First-principles data

According to r2SCAN meta-GGA, CaRuP2O8 (C2/m) has an elastic constant (C44) of 78.1 GPa, an elastic constant (C55) of 54.4 GPa, an elastic constant (C66) of 49.1 GPa, an elastic constant (C15) of -27.5 GPa, an elastic constant (C25) of -24.8 GPa and an elastic constant (C35) of -11.9 GPa.
At the r2SCAN meta-GGA level, Ca3N2 (calcium nitride) (C2/m) shows an elastic constant (C11) of 101 GPa, an elastic constant (C12) of 65.1 GPa, an elastic constant (C13) of 48.0 GPa, an elastic constant (C22) of 140 GPa, an elastic constant (C23) of 33.5 GPa and an elastic constant (C33) of 145 GPa.
At the r2SCAN meta-GGA level, MgSrH4 (Cmc21) shows an elastic constant (C11) of 98.5 GPa, an elastic constant (C12) of 18.7 GPa, an elastic constant (C13) of 39.3 GPa, an elastic constant (C22) of 63.8 GPa, an elastic constant (C23) of 19.4 GPa and an elastic constant (C33) of 60.8 GPa.
At the r2SCAN meta-GGA level, Zr3InF15 (R-3c) shows an elastic constant (C11) of 150 GPa, an elastic constant (C12) of 55.7 GPa, an elastic constant (C13) of 76.7 GPa, an elastic constant (C33) of 191 GPa, an elastic constant (C44) of 88.5 GPa and an elastic constant (C14) of 41.5 GPa.
At the r2SCAN meta-GGA level, Er(HSO4)3 (P21/c) shows an elastic constant (C11) of 69.6 GPa, an elastic constant (C12) of 22.8 GPa, an elastic constant (C13) of 19.2 GPa, an elastic constant (C22) of 58.0 GPa, an elastic constant (C23) of 14.9 GPa and an elastic constant (C33) of 34.4 GPa.
According to r2SCAN+rVV10, C14H18Ag2Br4N2 (P21/c) has an elastic constant (C44) of 8.1 GPa, an elastic constant (C55) of 4.6 GPa, an elastic constant (C66) of 5.3 GPa, an elastic constant (C15) of 1.8 GPa, an elastic constant (C25) of 1.8 GPa and an elastic constant (C35) of 1.9 GPa.
At the r2SCAN meta-GGA level, Sc6SiTe5 (C2/m) shows an elastic constant (C44) of 45.5 GPa, an elastic constant (C55) of 45.5 GPa, an elastic constant (C66) of 36.1 GPa, an elastic constant (C15) of -11.6 GPa, an elastic constant (C25) of 9.8 GPa and an elastic constant (C35) of -0.2 GPa.
At the r2SCAN meta-GGA level, Y2InSn (Amm2) shows an elastic constant (C44) of 32.3 GPa, an elastic constant (C55) of 26.0 GPa and an elastic constant (C66) of 69.9 GPa.
According to r2SCAN meta-GGA, MnGaAl (Amm2) has an elastic constant (C11) of 216 GPa, an elastic constant (C12) of 41.8 GPa, an elastic constant (C13) of -9.7 GPa, an elastic constant (C22) of 294 GPa, an elastic constant (C23) of 40.6 GPa and an elastic constant (C33) of 212 GPa.
According to r2SCAN meta-GGA, RhAsP (P21) has an elastic constant (C11) of 305 GPa, an elastic constant (C12) of 75.8 GPa, an elastic constant (C13) of 88.2 GPa, an elastic constant (C22) of 383 GPa, an elastic constant (C23) of 72.3 GPa and an elastic constant (C33) of 316 GPa.
According to r2SCAN meta-GGA, LuCsP2O7 (P21/c) has an elastic constant (C11) of 65.6 GPa, an elastic constant (C12) of 29.6 GPa, an elastic constant (C13) of 24.9 GPa, an elastic constant (C22) of 83.1 GPa, an elastic constant (C23) of 21.5 GPa and an elastic constant (C33) of 113 GPa.
According to r2SCAN meta-GGA, Dy2MoO6 (dysprosium oxymolybdate) (C2/c) has an elastic constant (C46) of 10.2 GPa.
According to r2SCAN meta-GGA, Mn9Hf2Sc (P1) has an elastic constant (C45) of -0.8 GPa, an elastic constant (C46) of -2.4 GPa and an elastic constant (C56) of 1.6 GPa.
According to r2SCAN+rVV10, TaBa2S4 (I4/mmm) has an elastic constant (C11) of 153 GPa, an elastic constant (C12) of 38.3 GPa, an elastic constant (C13) of 36.1 GPa, an elastic constant (C33) of 120 GPa, an elastic constant (C44) of 24.1 GPa and an elastic constant (C66) of 35.9 GPa.
According to r2SCAN+rVV10, Sn3SbSe6 (P21/m) has an elastic constant (C44) of 16.1 GPa, an elastic constant (C55) of 18.3 GPa, an elastic constant (C66) of 23.6 GPa, an elastic constant (C15) of 2.7 GPa, an elastic constant (C25) of 4.1 GPa and an elastic constant (C35) of 0.1 GPa.
At the r2SCAN+U level, Mn3OF5 (C2/m) shows an elastic constant (C44) of 24.2 GPa, an elastic constant (C55) of 55.4 GPa, an elastic constant (C66) of 22.8 GPa, an elastic constant (C15) of 4.0 GPa, an elastic constant (C25) of 30.2 GPa and an elastic constant (C35) of 7.0 GPa.
According to r2SCAN meta-GGA, Ga4ZnNi3La2 (P-4m2) has an elastic constant (C11) of 159 GPa, an elastic constant (C12) of 49.3 GPa, an elastic constant (C13) of 92.3 GPa, an elastic constant (C33) of 115 GPa, an elastic constant (C44) of 37.2 GPa and an elastic constant (C66) of 9.2 GPa.
At the r2SCAN meta-GGA level, In2S3 (indium(III) sulfide) (P21/m) shows an elastic constant (C44) of 11.4 GPa, an elastic constant (C55) of 1.8 GPa, an elastic constant (C66) of 16.4 GPa, an elastic constant (C15) of 3.5 GPa, an elastic constant (C25) of -2.2 GPa and an elastic constant (C35) of 4.1 GPa.
At the r2SCAN meta-GGA level, NaKS2O7 (P-1) shows an elastic constant (C24) of 2.4 GPa, an elastic constant (C25) of 2.3 GPa, an elastic constant (C26) of -2.0 GPa, an elastic constant (C34) of 4.8 GPa, an elastic constant (C35) of -4.7 GPa and an elastic constant (C36) of -0.1 GPa.
At the r2SCAN meta-GGA level, Sc5CO5 (C2/m) shows an elastic constant (C44) of 101 GPa, an elastic constant (C55) of 112 GPa, an elastic constant (C66) of 116 GPa, an elastic constant (C15) of -5.0 GPa, an elastic constant (C25) of 14.1 GPa and an elastic constant (C35) of 10.3 GPa.
At the r2SCAN meta-GGA level, MnCuGa2 (P4/mmm) shows an elastic constant (C11) of 167 GPa, an elastic constant (C12) of 80.5 GPa, an elastic constant (C13) of 70.4 GPa, an elastic constant (C33) of 135 GPa, an elastic constant (C44) of 60.4 GPa and an elastic constant (C66) of 68.3 GPa.
At the r2SCAN meta-GGA level, Ba2AlF7 (C2/c) shows an elastic constant (C44) of 21.0 GPa, an elastic constant (C55) of 17.5 GPa, an elastic constant (C66) of 20.6 GPa, an elastic constant (C15) of 4.1 GPa, an elastic constant (C25) of -6.3 GPa and an elastic constant (C35) of -3.4 GPa.
According to r2SCAN+rVV10, IrInF6 (C2/m) has an elastic constant (C46) of 6.9 GPa.
At the r2SCAN meta-GGA level, Ga2CuPd4Ni (P4/mmm) (remark: elastically unstable) shows an elastic constant (C11) of 282 GPa, an elastic constant (C12) of 76.0 GPa, an elastic constant (C13) of 155 GPa, an elastic constant (C33) of 250 GPa, an elastic constant (C44) of 82.3 GPa and an elastic constant (C66) of -14.6 GPa.